{"formula": "amorphous SiO₂ with a surface OH density of 4.1 nm⁻²", "case": "C atom (in C6H18N3Sn; bonded to 3 H and N; one of 6 alike) of the adsorbed product of the step O-H* + Sn(NMe2)4 → O-Sn(NMe2)3* + HNMe2, at a coverage of 0.69/nm²", "xc": "r²SCAN ΔSCF on r²SCAN+rVV10 geometries", "remark": "its lab check passed, but had no case like this; one small patch, and a learned potential made the glass; the surface is metastable, as it has a lower form; the product may have lower forms", "C 1s binding energy (referenced to the vacuum level of the adsorbate-free surface, calibrated to one measured line) [eV]": 291.40}
{"formula": "La₂O₃(0001) (hexagonal, hydroxylated, 10.0 OH/nm²)", "case": "C atom (in CH3Al; bonded to 3 H and Al) of the adsorbed product of the step O-H* + O-AlMe2* → (O)2AlMe* + CH4 (earlier: AlMe3 monomer binds at O-H and loses Me as CH4), at a coverage of 0.83/nm²", "xc": "HSE06 ΔSCF on r²SCAN+rVV10 geometries", "remark": "its lab check passed, but had no case like this; one of several forms of this termination; the surface is metastable, as it has a lower form; the product may have lower forms; a little less sure, as it converged slowly", "C 1s binding energy (referenced to the vacuum level of the adsorbate-free surface, calibrated to one measured line) [eV]": 287.32}
{"formula": "pristine Ru(0001)", "case": "C atom (bonded to 3 H and C; one of 8 alike) of intact adsorbed Ti(OiPr)4, at a coverage of 0.63/nm²", "xc": "RPBE ΔSCF on r²SCAN+rVV10 geometries", "remark": "its lab check passed, but had no case like this", "C 1s BE (vs. E_F, one-point calibration to experiment) [eV]": 284.95}
{"formula": "bare C54-TiSi2(001)", "case": "C atom (bonded to 3 H and N) of intact adsorbed MeNH2, coverage 0.64 per nm²", "xc": "RPBE ΔSCF on r²SCAN+rVV10 geometries", "remark": "its lab check passed, but had no case like this; the thin slab distorts; the surface is metastable, as it has a lower form", "C 1s BE (vs. E_F, one-point calibration to experiment) [eV]": 286.59}
{"formula": "pristine (-111) facet of m-ZrO₂", "case": "C atom (in C4H9S; bonded to 3 H and C) of reacted BuSH (split into C4H9S (on Zr) and H (on O)), at a coverage of 0.75/nm²", "xc": "r²SCAN ΔSCF on r²SCAN+rVV10 geometries", "remark": "its lab check passed, but had no case like this; other products may be lower", "C 1s binding energy (referenced to the vacuum level of the adsorbate-free surface, calibrated to one measured line) [eV]": 289.88}
{"formula": "bare TiO₂ anatase (101) surface", "case": "C atom (bonded to 3 H and Si; one of 2 alike) of intact adsorbed SiMe2(NMe2)2, at a coverage of 0.86/nm²", "xc": "r²SCAN ΔSCF on r²SCAN+rVV10 geometries", "remark": "its lab check passed, but had no case like this", "C 1s binding energy (referenced to the vacuum level of the adsorbate-free surface, calibrated to one measured line) [eV]": 289.81}
{"formula": "TiN(111), with a full layer of NH in the places of the next N", "case": "C atom (in C4H12NSi; bonded to 2 H, N and C; one of 2 alike) of the adsorbed product of the step N-H* + SiH2(NEt2)2 → N-SiH2(NEt2)* + HNEt2, coverage 1.08 per nm²", "xc": "r²SCAN ΔSCF on r²SCAN+rVV10 geometries", "remark": "its lab check passed, but had no case like this; an idealized termination; the product may have lower forms; the hole is probably overscreened in this small cell", "C 1s BE (vs. E_F, one-point calibration to experiment) [eV]": 287.15}
{"formula": "(0001) face of wurtzite-structure ZnO after hydroxylation, carrying 5.6 OH bridges per nm²", "case": "C atom (in C4H12GaN2; bonded to 3 H and N; C-N 1.44 Å; one of 2 alike) of the adsorbed product of the step O-H* + Ga(NMe2)3 → O-Ga(NMe2)2* + HNMe2, at a coverage of 0.92/nm²", "xc": "HSE06 ΔSCF on r²SCAN+rVV10 geometries", "remark": "its lab check passed, but had no case like this; the slab has an unscreened polarization field; the slab's own field lowers the top's lines by roughly 0.2 eV against the substrate's; the product may have lower forms", "C 1s binding energy (referenced to the vacuum level of the adsorbate-free surface, calibrated to one measured line) [eV]": 288.47}
{"formula": "pristine Ir(111)", "case": "C atom (in C5H4; bonded to H and 2 C, and to Ir of the surface; C-C 1.42 to 1.48 Å, C-surface Ir 2.32 Å; one of 2 alike) of the adsorbed product of the step C5H5* → C5H4* + H* (earlier: Cp is adsorbed alone), at a coverage of 0.98/nm²", "xc": "RPBE ΔSCF on r²SCAN+rVV10 geometries", "remark": "its lab check passed, but had no case like this; the product may have lower forms", "C 1s BE (vs. E_F, one-point calibration to experiment) [eV]": 284.22}
{"formula": "(100) surface of Si₀.₅Ge₀.₅ with each dimer capped by OH at silicon and H at germanium, the groups alternating sides along the row", "case": "C atom (in C2H5; bonded to 2 H and C, and to Si of the surface) of reacted ZnEt2 (split into C2H5Zn (on Ge and O) and C2H5 (on Si)), at a coverage of 0.82/nm²", "xc": "PBEsol ΔSCF on r²SCAN+rVV10 geometries", "remark": "its lab check passed, but had no case like this; one random arrangement of the alloy; other products may be lower", "C 1s binding energy (referenced to the vacuum level of the adsorbate-free surface, calibrated to one measured line) [eV]": 288.46}
{"formula": "pristine Al(111)", "case": "C atom (bonded to 3 H and C; one of 2 alike) of intact adsorbed AlMe2(OiPr), at a coverage of 0.91/nm²", "xc": "r²SCAN ΔSCF on r²SCAN+rVV10 geometries", "remark": "its lab check passed, but had no case like this; the hole is probably overscreened in this small cell", "C 1s BE (vs. E_F, one-point calibration to experiment) [eV]": 285.33}
{"formula": "bare β-Ga2O3(010)", "case": "C atom (in C4H10Ga; bonded to 2 H, C and Ga; C-C 1.53 Å, C-Ga 1.98 Å) of reacted GaEt3 (split into C4H10Ga (on O) and C2H5 (on Ga)), coverage 0.73 per nm²", "xc": "PBEsol ΔSCF on r²SCAN+rVV10 geometries", "remark": "its lab check passed, but had no case like this; the surface is metastable, as it has a lower form; other products may be lower", "C 1s binding energy (referenced to the vacuum level of the adsorbate-free surface, calibrated to one measured line) [eV]": 290.24}
{"formula": "clean β-Si₃N₄(0001) slab", "case": "C atom (in CH3; bonded to 3 H, and to Si of the surface) of reacted SiMe3(NHSiMe3) (split into C5H16NSi2 (on N and Si) and CH3 (on Si)), at a coverage of 0.67/nm²", "xc": "HSE06 ΔSCF on r²SCAN+rVV10 geometries", "remark": "its lab check passed, but had no case like this; the surface is metastable, as it has a lower form; other products may be lower", "C 1s binding energy (referenced to the vacuum level of the adsorbate-free surface, calibrated to one measured line) [eV]": 289.03}
{"formula": "amorphous Al2O3 with 7.2 OH per nm²", "case": "C atom (bonded to 2 H, N and C; one of 4 alike) of intact adsorbed Zr(NEtMe)4, coverage 0.45 per nm²", "xc": "HSE06 ΔSCF on r²SCAN+rVV10 geometries", "remark": "its lab check passed, but had no case like this; one small patch, and a learned potential made the glass; the surface is metastable, as it has a lower form; at best metastable, as a reacted form is lower; a bond of the surface opens", "C 1s binding energy (referenced to the vacuum level of the adsorbate-free surface, calibrated to one measured line) [eV]": 290.78}
{"formula": "Si(100)-(2×1), with one Cl on each dimer atom", "case": "C atom (in C4H11N; bonded to 3 H and C; one of 3 alike) of reacted tBuNH2 (bonded to the surface, from which Cl came loose), coverage 0.85 per nm²", "xc": "HSE06 ΔSCF on r²SCAN+rVV10 geometries", "remark": "other products may be lower", "C 1s binding energy (referenced to the vacuum level of the adsorbate-free surface, calibrated to one measured line) [eV]": 290.37}
{"formula": "pristine W(110)", "case": "C atom (bonded to 3 C, and to W of the surface) of intact adsorbed benzaldehyde, at a coverage of 0.88/nm²", "xc": "r²SCAN ΔSCF on r²SCAN+rVV10 geometries", "remark": "its lab check passed, but had no case like this", "C 1s BE (vs. E_F, one-point calibration to experiment) [eV]": 284.53}
{"formula": "pristine Mo(110)", "case": "C atom (bonded to 3 H and C; one of 4 alike) of intact adsorbed Zr(NEtMe)4, at a coverage of 0.65/nm²", "xc": "r²SCAN ΔSCF on r²SCAN+rVV10 geometries", "remark": "its lab check passed, but had no case like this; a charge-transfer final state, so the main line may lie higher", "C 1s BE (vs. E_F, one-point calibration to experiment) [eV]": 285.44}
{"formula": "bare Cu(111)", "case": "C atom (bonded to O and Co, and to Cu of the surface; one of 4 alike) of intact adsorbed dicobalt hexacarbonyl tert-butylacetylene, coverage 0.67 per nm²", "xc": "RPBE ΔSCF on r²SCAN+rVV10 geometries", "remark": "its lab check passed, but had no case like this; partly dissociated, with a bond stretched by over 18%", "C 1s BE (vs. E_F, one-point calibration to experiment) [eV]": 285.80}
{"formula": "hydroxylated monoclinic HfO2(-111), with 2.3 terminal OH, 2.3 bridging OH and 2.3 H2O per nm²", "case": "C atom (bonded to 2 O and C) of intact adsorbed acetic acid, coverage 0.76 per nm²", "xc": "r²SCAN ΔSCF on r²SCAN+rVV10 geometries", "remark": "its lab check passed, but had no case like this; at best metastable, as a reacted form is lower; less sure, as electrons probably drifted into a level that the hole pulls down", "C 1s binding energy (referenced to the vacuum level of the adsorbate-free surface, calibrated to one measured line) [eV]": 294.15}
{"formula": "pristine Ta(110)", "case": "C atom (in C2H6Ga; bonded to 3 H and Ga, and to Ta of the surface) of the adsorbed product of the step GaMe3 → GaMe2* + Me*, at a coverage of 0.81/nm²", "xc": "r²SCAN ΔSCF on r²SCAN+rVV10 geometries", "remark": "its lab check passed, but had no case like this; the product may have lower forms", "C 1s BE (vs. E_F, one-point calibration to experiment) [eV]": 283.62}
{"formula": "bare GaN (10-10) substrate", "case": "C atom (bonded to H and 2 C; C-C 1.38 to 1.41 Å) of intact adsorbed Pt(MeCp)Me3, at a coverage of 1.01/nm²", "xc": "r²SCAN ΔSCF on r²SCAN+rVV10 geometries", "remark": "its lab check passed, but had no case like this; partly dissociated, with a bond stretched by over 18%; at best metastable, as a reacted form is lower", "C 1s binding energy (referenced to the vacuum level of the adsorbate-free surface, calibrated to one measured line) [eV]": 289.04}
{"formula": "non-passivated (11-20) surface of 4H-SiC", "case": "C atom (bonded to 3 H and C; one of 2 alike) of intact adsorbed acetylacetone (enol), at a coverage of 0.93/nm²", "xc": "PBEsol ΔSCF on r²SCAN+rVV10 geometries", "remark": "at best metastable, as a reacted form is lower", "C 1s binding energy (referenced to the vacuum level of the adsorbate-free surface, calibrated to one measured line) [eV]": 289.54, "C 1s chemical shift referenced to the substrate's own C 1s line [eV]": 1.44}
{"formula": "bare cubic TaN(100), distorted", "case": "C atom (bonded to N and 3 C; one of 2 alike) of intact adsorbed SiH2(NHtBu)2, coverage 0.65 per nm²", "xc": "PBEsol ΔSCF on r²SCAN+rVV10 geometries", "remark": "its lab check passed, but had no case like this; the thin slab distorts; the surface is metastable, as it has a lower form; the slab is probably too thin, so it may be 0.4 eV off; the hole is probably overscreened in this small cell", "C 1s BE (vs. E_F, one-point calibration to experiment) [eV]": 287.53}
{"formula": "uncovered (111) face of In₂O₃ in its bixbyite form", "case": "C atom (bonded to 3 H and Si; C-Si 1.88 Å; one of 2 alike) of intact adsorbed SiMe3(NMe2), at a coverage of 0.56/nm²", "xc": "PBEsol ΔSCF on r²SCAN+rVV10 geometries", "remark": "its lab check passed, but had no case like this", "C 1s binding energy (referenced to the vacuum level of the adsorbate-free surface, calibrated to one measured line) [eV]": 289.87}